DFT results

DFT-HSE06 gives 6H-perovskite NaBa3Ru2O9 (remark: not the ground state) a computed band gap of 0.00 eV.